DFT results

| compound | space group | expt. | functional | Reuss bulk modulus at 300 K by r2SCAN [GPa] |
|---|---|---|---|---|
| Zn4YCa3 | No. 38 | - | r2SCAN, Reuss's bound at 300 K | 36.5 |
| SnTi2C MAX phase | No. 194 | bulk modulus 152 GPa (MAX phase) | r2SCAN, Reuss's bound at 300 K | 138.6 |
| monoclinic NbInO4 | - | bulk modulus 179 GPa (wolframite) | r2SCAN, Reuss's bound at 300 K | 177.4 |
| C15 Al2Y | - | bulk modulus 80 GPa | r2SCAN, Reuss's bound at 300 K | 81.8 |